Simulation summary

| Formula | Symmetry | Theory | Result |
|---|---|---|---|
| ThNF (thorium nitride fluoride) | R-3m | r2SCAN+rVV10 | average volume per atom 15.5 Å³/atom |
| Pb2Te3(100) slab | C2/c | r2SCAN+rVV10 | surface formation energy 0.40 J/m² |
| Cu3S2 | R3m | PBEsol | average volume per atom 15.2 Å³/atom |
| SnAs3 | R-3m | r2SCAN+rVV10 | shear modulus G 27 GPa; modulus of elasticity 67 GPa |